Simulation summary

When gaseous CF2=CH (name: 2,2-difluorovinyl radical) is calculated with binary-encounter-Bethe (BEB) theory on Hartree-Fock orbitals with an ωB97M-V threshold (remark: not checked against measurements), the electron kinetic energy at the ionisation cross-section peak (E<sub>peak</sub>) is 103 eV.
When a 180° ferroelectric domain wall lying in the (10-10) plane of wurtzite ZnO (zigzag polarity-inversion boundary (IDB*), -1% strain along both axes perpendicular to the polar axis) is calculated with r2SCAN+rVV10 (remark: not checked against measurements), the domain wall formation energy (DWE) is 198 mJ/m², the domain-wall sideways-motion barrier per unit area (entire wall advancing one step) is 274.5 mJ/m², the threshold field for barrier-free displacement of the whole domain wall at 0 K is 20 MV/cm and the change in polarization across the domain wall is 179.4 μC cm⁻².
We ran HSE06 (partly with r2SCAN force constants) + T-matrix and Boltzmann transport on the point defect Se<sub>N</sub> in α-gallium nitride (defects of charge +1 at 1×10²⁰ cm⁻³, no scattering by free electrons or holes, mean over crystal directions) (remark: the same calculation in r2SCAN missed its lab check on dopants that give free carriers; the defect's scattering is probably a little low) and found that its κ<sub>L</sub> (300 K, boundary MFP 20 nm) is 16.2 W/(m·K), its κ<sub>L</sub> (300 K, boundary MFP 100 nm) is 35.2 W/(m·K) and its κ<sub>L</sub> (300 K, boundary MFP 1000 nm) is 67.3 W/(m·K).
When Pd on Ta's site in amorphous Ta50Si20N30 (mean over sites) is calculated with r2SCAN (remark: a learned potential made the glass), the atoms-in-molecules (AIM) charge on Pd is -0.59 e, the volume of the Bader basin of Pd is 17.8 Å3, the magnetic moment of Pd is 0.0 Bohr magnetons and the nearest-neighbor distance of Pd is 2.21 Å.
We ran r2SCAN + a Boltzmann size-effect model on S phase (Al<sub>2</sub>CuMg) ((100) surface orientation, [001] transport direction, no grain boundaries, purely diffuse surface scattering) (remark: not checked against measurements; its bulk resistivity comes from a calculation that missed its lab check) and found that its 295 K resistivity of a square nanowire, 5 nm × 5 nm cross-section is 20.1 μΩ·cm, its 295 K resistivity of a square nanowire, 10 nm × 10 nm cross-section is 12.9 μΩ·cm and its 295 K resistivity of a square nanowire, 20 nm × 20 nm cross-section is 9.09 μΩ·cm.
We ran r2SCAN ΔSCF on r2SCAN+rVV10 geometries on a C atom (bonded to 2 H and 2 C; one of 2 alike) of intact adsorbed Ru(EtCp)2 on (2×2)-O/Ru(0001) (0.25 ML, hcp hollow) (θ = 0.99 nm⁻²) (remark: its lab check passed, but had no case like this) and found that its BE(C 1s) relative to the Fermi edge with single-line experimental calibration is 284.91 eV.
We ran r2SCAN+rVV10 on Ag on Mo's site in free-standing monolayer 2H-MoS2 (remark: not checked against measurements) and found that its defect formation energy at q = 0 with bulk fcc Ag and bcc Mo reservoirs is 6.97 eV.
We ran r2SCAN+rVV10 on an Al atom (bonded to 3 C, and to 2 Ni of the surface) of intact adsorbed AlMe3 on bare NiSi(010), in the setting Pnma, whose b is the shortest axis (coverage 0.89 per nm²) (remark: the thin slab distorts; the surface is metastable, as it has a lower form; at best metastable, as a reacted form is lower) and found that its smallest bond length d(Al–C) is 1.95 Å, its maximum Al–C bond length is 2.14 Å, its aluminum–nickel bond distance to the surface is 2.40 Å and its z − z(top heavy atom of the adsorbate-free surface) is 2.1 Å.
When the isolated neutral W–Ir diatomic system (head-on impact, CM-frame energies, lowest electronic state obtained) is calculated with scalar-relativistic ωB97M-V (remark: not checked against measurements; lacks spin-orbit coupling, which matters here), the closest-approach distance at 1 eV is 1.737 Å, the closest-approach distance at 3 eV is 1.689 Å, the closest-approach distance at 10 eV is 1.581 Å, the closest-approach distance at 30 eV is 1.423 Å and the closest-approach distance at 100 eV is 1.205 Å.
We ran ωB97X-D3(BJ) on gaseous SnMe2(OMe)⁻ (singlet, anion of: methoxodimethyltin) and found that its Hirshfeld charge on Sn is 0.05 e, its net Hirshfeld charge of each methyl (CH3) ligand is -0.31 e and its Hirshfeld charge of the OMe group is -0.43 e.
When the mean line of the regular Si atoms inside the amorphous SiO2 on the channel's upper face in a stack of HfO<sub>2</sub>/SiO<sub>2</sub> (La-doped) on Si(001) is calculated with PBEsol on HSE06 geometries (remark: one small model of the interface; the frozen core made Si's shifts 12% too large in test molecules), the σ(ΔE<sub>B</sub>) over atoms for Si 2p (initial state) is 0.25 eV.
When substitutional Sb at the Ta site 0.8 Å below the Si-terminated TaSi<sub>2</sub>(10-12) surface (Sb moves off-site on relaxation) is calculated with BEEF-vdW on rescaled rev-vdW-DF2 geometries (remark: the same calculation in rev-vdW-DF2 missed its lab check on pure metals; metastable, as the impurity lies lower away from the site; reference state: metastable, as a structure with a displaced host atom lies lower), the segregation energy relative to the equivalent site 4.2 Å below the surface (negative if this site is favored) is -3.56 eV.
When the Y<sub>Hf</sub>–H<sub>i</sub> complex in m-hafnium oxide (q = 0) is calculated with r2SCAN, the QTAIM charge of a single O atom 3.0 Å away from the defect centre is -1.36 e, the QTAIM charge of a single O atom 3.1 Å away from the defect centre is -1.36 e, the QTAIM charge of a single Hf atom 3.1 Å away from the defect centre is 2.63 e, the QTAIM charge of a single O atom 3.2 Å away from the defect centre is -1.32 e, the QTAIM charge of a single O atom 3.3 Å away from the defect centre is -1.36 e and the QTAIM charge of a single O atom 3.5 Å away from the defect centre is -1.36 e.
We ran r2SCAN+rVV10 on a single Co atom adsorbed on Nb(110) (remark: functionals disagree on its spin) and found that its d<sub>min</sub>(adatom–Nb) at the saddle point of the lowest-energy hopping path is 2.43 Å, its elevation above the unadsorbed surface's outermost atom at the activated state of the easiest hop is 1.86 Å, its atoms-in-molecules (AIM) charge at the saddle point of the minimum-barrier hop is -0.46 e and its magnitude of the adatom's Hirshfeld magnetic moment (spin only) at the easiest hop's transition state is 1.89 Bohr magnetons.
When the reaction Mg(hfac)2* → Mg vacancy + Mg(hfac)2(g) at a top Mg atom (originally bonded to 5 Cl) on (10-14) surface of MgCl<sub>2</sub> (1.56 nm² surface cell) is calculated with HSE06-D3(BJ)//r2SCAN+rVV10 (remark: not checked against measurements), the desorption energy of the etching product is 2.12 eV.
When nitrogen substituting for oxygen in amorphous indium gallium zinc oxide (In:Ga:Zn = 3:1:1) (per-site values, averaged) is calculated with HSE06 (remark: a learned potential made the glass; not checked against measurements, and a related check on crystals missed; the sites that gave a value needn't be typical), the reaction energy for filling the oxygen vacancy with ½N<sub>2</sub> (charge state +2 → -1, Fermi level at the CBM, negative if favorable) is 1.37 eV.
When polar orthorhombic (Pca21) ZrO2 with Mg on 3.12% of the cation sites and compensating vacancies on 1.56% of the O sites ((111) film at -2% biaxial strain, one quasi-random Zr31MgO63 cell, lowest unconstrained path found for polarization reversal in 32 formula units) is calculated with r2SCAN (remark: not checked against measurements; its saddle is one of uniform reversal), the ferroelectric switching barrier is 18.8 meV per formula unit.
We ran r2SCAN+rVV10 on MoO2Cl2 adsorbed on Si(100)-(2×1), with one H on each dimer atom (1.18 nm² cell) (remark: a lower, reacted state exists) and found that its change in surface dipole moment per simulation cell upon adsorption (positive when its positive end faces outward) is -0.04 e Å and its ΔE<sub>ZPE</sub> of adsorption is 0.01 eV.
We ran ωB97M-V//ωB97X-D3(BJ) on the unimolecular decomposition ScCl<sub>3</sub>(NH<sub>3</sub>)⁻ → NH<sub>3</sub> + ScCl<sub>3</sub>⁻ in vacuum (remark: not checked against measurements) and found that its dissociation energy at 0 K is 0.37 eV.
When an O atom (bonded to Mo, and to Ti of the surface; accepting an H bond from O) of intact adsorbed MoOCl4 on TiN(111) with a complete O monolayer at the would-be N positions and 1/3 ML of H bound to O (θ = 1.08 nm⁻²) is calculated with PBEsol ΔSCF on r2SCAN+rVV10 geometries (remark: its lab check passed, but had no case like this; an idealized termination; a bond of the surface opens), the BE(O 1s) relative to the Fermi edge with single-line experimental calibration is 530.42 eV.
When C<sub>2</sub>H<sub>4</sub> adsorbate on non-crystalline SiO<sub>2</sub> with an areal density of 4.1 Si-CH<sub>3</sub> groups per nm² (coverage 0.69 per nm², reacted: C3H7 (with CH3 from the surface, on Si)) is calculated with HSE06-D3//r2SCAN+rVV10 (remark: not checked against measurements; one small patch, and a learned potential made the glass; other products may be lower), the reactive adsorption energy E<sub>ads</sub> vs. gas-phase adsorbate (more negative = stronger binding) is -1.32 eV.
We ran LAK on r2SCAN geometries on an H atom (neighbours Zn at 1.68 Å (which has 3 O), Zn at 2.01 Å (4 O), Zn at 2.16 Å (4 O); nearest O at 2.55 and 2.70 Å) at interstitial H (charge -1; as H on metal; nearest metals Zn at 1.7 Å, Zn at 2.0 Å, Zn at 2.2 Å, Zn at 3.0 Å and Ga at 3.2 Å) in Ga-Zn-O in the amorphous phase (Ga:Zn at. ratio 1:5) (remark: such values missed their lab check, which had only other elements; a learned potential made the glass; usually not the lowest form at this charge) and found that its ²H C_Q is 0.039 MHz and its η<sub>Q</sub> is 0.17.
We ran ωB97X-D3(BJ) on WCl<sub>6</sub> + CH<sub>3</sub> → WCl<sub>5</sub> + CH<sub>3</sub>Cl (abstraction, gas phase) and found that its activation entropy at 298 K and 1 bar relative to the separated reactants on the doublet surface is -99.5 J/(mol K) and its zero-point vibrational energy contribution to the enthalpy of activation from separated reactants along the doublet path is 6.9 kJ/mol.
When an O atom (bonded to 1 Ga and 2 Zn; 3.21 Å from the defect) at interstitial H (charge -1; as H on metal; nearest metals Zn at 1.8 Å, In at 1.8 Å, Ga at 2.5 Å, Ga at 3.1 Å and In at 3.2 Å) in In-Ga-Zn oxide (amorphous, 2:2:1 metal atomic ratio) is calculated with HSE06 on r2SCAN geometries (remark: such values missed their lab check; a learned potential made the glass; usually not the lowest form at this charge), the ¹⁷O quadrupole coupling constant (C_Q) is 3.21 MHz.
When RuO4 adsorbed on a full inhibitor layer of benzotriazole (bound by benzotriazole + NH2* → C6H4N3* + NH3; 3.4 per nm²), less one molecule per cell, on amorphous Si<sub>3</sub>N<sub>4</sub> surface with 4.3 NH<sub>2</sub> nm⁻² and 4.3 NH nm⁻² (1.16 nm² supercell) is calculated with HSE06-D3(BJ)//r2SCAN+rVV10 (remark: not checked against measurements; one patch of a glass that a learned potential made; the slab has a lower form), the molecular adsorption energy (negative if bound) is -0.68 eV.
We ran ωB97M-V//ωB97X-D3(BJ) on the Zn(OCH<sub>2</sub>CF<sub>3</sub>) + Cl⁺ + 2e⁻ channel in the electron ionization of gas-phase ZnCl(OCH<sub>2</sub>CF<sub>3</sub>) (remark: not checked against measurements) and found that its thermodynamic threshold (T = 0 K) is 17.46 eV.
We ran r2SCAN on an O atom (bonded to 1 In and 2 Ga; 2.72 Å from the defect) at interstitial H (charge +1; as a hydroxyl; nearest metals In at 2.7 Å, In at 2.7 Å, Ga at 2.9 Å, In at 3.6 Å and Ga at 4.0 Å) in amorphous InGaZnO4 of low density (5.53 g/cm³) (remark: such values missed their lab check; a learned potential made the glass) and found that its ¹⁷O quadrupole coupling constant (C_Q) is -5.00 MHz and its η<sub>Q</sub> is 0.87.
When I* on O-precovered, Si-terminated tetragonal MoSi<sub>2</sub>(112) (12.1 O/nm²) (surface cell area 1.24 nm²) is calculated with RPBE//rev-vdW-DF2 (remark: the same calculation in rev-vdW-DF2 missed its lab check on clean surfaces; the surface itself rearranges; the layer has a lower arrangement that the search missed; may include a further rebuilding of the surface), the chemisorption or physisorption energy (negative if bound) is -1.66 eV and the change in adsorption energy relative to the clean surface (positive = weaker binding) is 0.66 eV.
We ran r2SCAN+rVV10 on tetragonal (P42/nmc) Hf0.5Zr0.5O2 with N on 1.56% of the anion sites and F on 1.56% of the anion sites (σ = 0, single SQS configuration, Hf<sub>16</sub>Zr<sub>16</sub>O<sub>62</sub>NF) (remark: not checked against measurements) and found that its isotropic aggregate bulk modulus, (K<sub>V</sub> + K<sub>R</sub>)/2 is 188 GPa and its G<sub>H</sub> is 57 GPa.
We ran RPBE//rev-vdW-DF2 on Nb(N(CH<sub>3</sub>)<sub>2</sub>)5 → Nb(N(CH<sub>3</sub>)<sub>2</sub>)4 + N(CH<sub>3</sub>)<sub>2</sub> (all species adsorbed, NbSi<sub>2</sub>(10-12), Si termination) (remark: an earlier saddle may be higher) and found that its E<sub>a</sub>,app (from the gas-phase reactant) is 1.48 eV.
We ran HISS on oxygen interstitial (O_i) in a-In-Ga-Zn-O with In:Ga:Zn = 2:1:2 (Fermi energy at the conduction band edge, ½O<sub>2</sub> reference, site relaxing to an O–O peroxide dimer in the 0 charge state, with Zn at 1.95 Å and In at 2.14 Å on one end, two In at 2.17 and 2.34 Å on the other) (remark: a learned potential made the glass; not checked against measurements, and a related check on crystals missed; one site in one model) and found that its formation energy at charge 0 is 0.71 eV and its formation energy at charge -2 is -1.08 eV.
We ran HSE06 on the point defect Mg<sub>Y</sub> in yttrium aluminum nitride YAl<sub>3</sub>N<sub>4</sub> in Cm (chemically ordered alloy) (remark: a charge may not be stable; not checked against measurements) and found that its FWHM at room temperature of the luminescence from electron capture by a centre of charge 0 is 0.60 eV.